Within r²SCAN, PZT 75/25 in P1 (remark: signs depend on the cell's orientation) is found to have a piezoelectric stress coefficient (e21) of 2.46 C/m², a piezoelectric stress coefficient (e22) of 4.84 C/m², a piezoelectric stress coefficient (e23) of 2.74 C/m², a piezoelectric stress coefficient (e24) of 1.11 C/m², a piezoelectric stress coefficient (e25) of 0.64 C/m² and a piezoelectric stress coefficient (e26) of -0.46 C/m².

Within r²SCAN, half-Heusler ZrIrAs in F-43m (remark: signs depend on the cell's orientation) is found to have a piezoelectric stress coefficient (e14) of 0.28 C/m².

Within r2SCAN+U+rVV10 and HSE06, Mn2VO9 in P21 (remark: signs depend on the cell's orientation) is found to have a piezoelectric stress coefficient (e34) of 0.16 C/m² and a piezoelectric stress coefficient (e36) of 0.00 C/m².

Within r2SCAN+U and HSE06, MnAlW2O8 in Pc (remark: signs depend on the cell's orientation) is found to have a piezoelectric stress coefficient (e31) of 0.44 C/m², a piezoelectric stress coefficient (e32) of 0.19 C/m², a piezoelectric stress coefficient (e33) of 0.28 C/m² and a piezoelectric stress coefficient (e35) of -0.04 C/m².

Within r²SCAN, Na2Ca3Ta2O9 in R32 (remark: signs depend on the cell's orientation) is found to have a piezoelectric stress coefficient (e11) of 0.28 C/m² and a piezoelectric stress coefficient (e14) of -0.21 C/m².

Within r2SCAN+rVV10 and PBEsol+U, MnInAlTe4 in I-4 (remark: signs depend on the cell's orientation) is found to have a piezoelectric stress coefficient (e14) of -0.08 C/m², a piezoelectric stress coefficient (e15) of 0.02 C/m², a piezoelectric stress coefficient (e31) of 0.03 C/m² and a piezoelectric stress coefficient (e36) of -0.11 C/m².

berlinite (AlPO4) in P3121 was studied in r²SCAN (remark: signs depend on the cell's orientation), where its piezoelectric stress coefficient (e11) equals 0.16 C/m² and its piezoelectric stress coefficient (e14) equals 0.03 C/m². Experiment gives it a piezoelectric coefficient e14 of 0.13 C/m² (berlinite, single crystal).

In(NO3)3 in Cc was studied in r²SCAN (remark: signs depend on the cell's orientation), where its piezoelectric stress coefficient (e31) equals 0.31 C/m², its piezoelectric stress coefficient (e32) equals 0.12 C/m², its piezoelectric stress coefficient (e33) equals 0.17 C/m² and its piezoelectric stress coefficient (e35) equals 0.11 C/m².

CuZn2GaS4 in I-42m was studied in r²SCAN (remark: signs depend on the cell's orientation), where its piezoelectric stress coefficient (e14) equals -0.12 C/m² and its piezoelectric stress coefficient (e36) equals -0.11 C/m².

Within r²SCAN, Mg2MoO4(SeO3) in P21 (remark: signs depend on the cell's orientation) is found to have a piezoelectric stress coefficient (e14) of -0.11 C/m², a piezoelectric stress coefficient (e16) of 0.03 C/m², a piezoelectric stress coefficient (e21) of 0.00 C/m², a piezoelectric stress coefficient (e22) of 0.34 C/m², a piezoelectric stress coefficient (e23) of 0.12 C/m² and a piezoelectric stress coefficient (e25) of -0.11 C/m².

Hf3O3N2 in Cmc21 was studied in r²SCAN (remark: signs depend on the cell's orientation), where its piezoelectric stress coefficient (e15) equals -0.25 C/m², its piezoelectric stress coefficient (e24) equals -0.11 C/m², its piezoelectric stress coefficient (e31) equals -0.42 C/m², its piezoelectric stress coefficient (e32) equals -0.12 C/m² and its piezoelectric stress coefficient (e33) equals -0.87 C/m².

Within r²SCAN, Sr3Ga3Ge2TaO14 in P321 (remark: signs depend on the cell's orientation) is found to have a piezoelectric stress coefficient (e11) of -0.36 C/m² and a piezoelectric stress coefficient (e14) of 0.04 C/m².